Calculated properties

Task: estimate the DFT (r2SCAN) result for BaTi2P2O [P4/mmm] (remark: metallic, and in good metals electrons carry most of the heat).
Answer: bulk/shear modulus ratio 1.98, longitudinal sound velocity 5.58 km s⁻¹, sound velocity vT (shear mode) 3.07 km s⁻¹, average sound velocity 3.42 km s⁻¹, Debye temperature θD 381 K and amorphous limit of the lattice thermal conductivity 0.91 W/(m K)

Q: What does DFT (r2SCAN) give for Y4NiRu2 [R-3m] (remark: metallic, and in good metals electrons carry most of the heat)?
A: The bulk/shear modulus ratio is 2.87, the longitudinal sound velocity is 4.40 km s⁻¹, the sound velocity vT (shear mode) is 2.15 km s⁻¹, the average sound velocity is 2.41 km s⁻¹, the Debye temperature θD is 256 K and the amorphous limit of the lattice thermal conductivity is 0.62 W/(m K).

Q: What does DFT (r2SCAN) give for Pd2LaSiP [I4mm, #107] (remark: metallic, and in good metals electrons carry most of the heat)?
A: The bulk/shear modulus ratio is 2.13, the longitudinal sound velocity is 5.25 km s⁻¹, the sound velocity vT (shear mode) is 2.82 km s⁻¹, the average sound velocity is 3.15 km s⁻¹, the Debye temperature θD is 358 K and the amorphous limit of the lattice thermal conductivity is 0.88 W/(m K).

Q: What does DFT (r2SCAN) give for Zn6AuPd [C2/m, #12] (remark: metallic, and in good metals electrons carry most of the heat)?
A: The bulk/shear modulus ratio is 3.35, the longitudinal sound velocity is 3.98 km s⁻¹, the sound velocity vT (shear mode) is 1.84 km s⁻¹, the average sound velocity is 2.07 km s⁻¹, the Debye temperature θD is 252 K and the amorphous limit of the lattice thermal conductivity is 0.71 W/(m K).

Task: estimate the DFT (r2SCAN) result for Pt2SrSi2 [P4/nmm, #129] (remark: metallic, and in good metals electrons carry most of the heat).
Answer: bulk/shear modulus ratio 2.89, longitudinal sound velocity 4.35 km s⁻¹, sound velocity vT (shear mode) 2.12 km s⁻¹, average sound velocity 2.38 km s⁻¹, Debye temperature θD 269 K and amorphous limit of the lattice thermal conductivity 0.69 W/(m K)

Task: estimate the DFT (r2SCAN) result for BaY2CuO5 [Pnma].
Answer: bulk/shear modulus ratio 1.87, longitudinal sound velocity 6.05 km s⁻¹, sound velocity vT (shear mode) 3.38 km s⁻¹, average sound velocity 3.77 km s⁻¹, Debye temperature θD 469 K and amorphous limit of the lattice thermal conductivity 1.2 W/(m K)

Q: What does DFT (r2SCAN) give for AlNaSe2 [I4/mcm, #140]?
A: The bulk/shear modulus ratio is 2.67, the longitudinal sound velocity is 3.58 km s⁻¹, the sound velocity vT (shear mode) is 1.79 km s⁻¹, the average sound velocity is 2.01 km s⁻¹, the Debye temperature θD is 210 K and the amorphous limit of the lattice thermal conductivity is 0.49 W/(m K).

Task: estimate the DFT (r2SCAN) result for HfY3P4 [Cmmm, #65] (remark: metallic, and in good metals electrons carry most of the heat).
Answer: bulk/shear modulus ratio 1.41, longitudinal sound velocity 6.06 km s⁻¹, sound velocity vT (shear mode) 3.66 km s⁻¹, average sound velocity 4.04 km s⁻¹, Debye temperature θD 434 K and amorphous limit of the lattice thermal conductivity 0.97 W/(m K)

Q: What does DFT (r2SCAN) give for IrRb2Cs2O4 [C2/m, #12]?
A: The bulk/shear modulus ratio is 1.90, the longitudinal sound velocity is 2.90 km s⁻¹, the sound velocity vT (shear mode) is 1.61 km s⁻¹, the average sound velocity is 1.80 km s⁻¹, the Debye temperature θD is 188 K and the amorphous limit of the lattice thermal conductivity is 0.42 W/(m K).

Task: estimate the DFT (r2SCAN) result for GaHf [Cmcm, #63] (remark: metallic, and in good metals electrons carry most of the heat).
Answer: bulk/shear modulus ratio 1.62, longitudinal sound velocity 4.65 km s⁻¹, sound velocity vT (shear mode) 2.71 km s⁻¹, average sound velocity 3.00 km s⁻¹, Debye temperature θD 338 K and amorphous limit of the lattice thermal conductivity 0.80 W/(m K)

Task: estimate the DFT (r2SCAN) result for CuPd2Ge [Cmcm, #63] (remark: metallic, and in good metals electrons carry most of the heat).
Answer: bulk/shear modulus ratio 4.80, longitudinal sound velocity 4.47 km s⁻¹, sound velocity vT (shear mode) 1.81 km s⁻¹, average sound velocity 2.04 km s⁻¹, Debye temperature θD 252 K and amorphous limit of the lattice thermal conductivity 0.77 W/(m K)

Task: estimate the DFT (r2SCAN) result for CuPt4Se8 [F-43m] (remark: metallic, and in good metals electrons carry most of the heat).
Answer: bulk/shear modulus ratio 2.33, longitudinal sound velocity 3.49 km s⁻¹, sound velocity vT (shear mode) 1.83 km s⁻¹, average sound velocity 2.04 km s⁻¹, Debye temperature θD 217 K and amorphous limit of the lattice thermal conductivity 0.51 W/(m K)

Task: estimate the DFT (r2SCAN) result for Au4RuY5 [P4/mmm, #123] (remark: metallic, and in good metals electrons carry most of the heat).
Answer: bulk/shear modulus ratio 2.74, longitudinal sound velocity 3.85 km s⁻¹, sound velocity vT (shear mode) 1.91 km s⁻¹, average sound velocity 2.14 km s⁻¹, Debye temperature θD 227 K and amorphous limit of the lattice thermal conductivity 0.54 W/(m K)

Task: estimate the DFT (r2SCAN) result for Ru5NbHf2B2 [P4/mbm, #127] (remark: metallic, and in good metals electrons carry most of the heat).
Answer: bulk/shear modulus ratio 1.91, longitudinal sound velocity 6.17 km s⁻¹, sound velocity vT (shear mode) 3.43 km s⁻¹, average sound velocity 3.82 km s⁻¹, Debye temperature θD 476 K and amorphous limit of the lattice thermal conductivity 1.3 W/(m K)

Task: estimate the r²SCAN+U result for Co2O3F [Cmce, #64].
Answer: bulk/shear modulus ratio 2.09, longitudinal sound velocity 7.76 km s⁻¹, sound velocity vT (shear mode) 4.19 km s⁻¹, average sound velocity 4.68 km s⁻¹, Debye temperature θD 652 K and amorphous limit of the lattice thermal conductivity 2.0 W/(m K)

Q: What does DFT (r2SCAN) give for LaAsO3 [P21/m, #11]?
A: The bulk/shear modulus ratio is 2.26, the longitudinal sound velocity is 5.27 km s⁻¹, the sound velocity vT (shear mode) is 2.78 km s⁻¹, the average sound velocity is 3.11 km s⁻¹, the Debye temperature θD is 383 K and the amorphous limit of the lattice thermal conductivity is 1.0 W/(m K).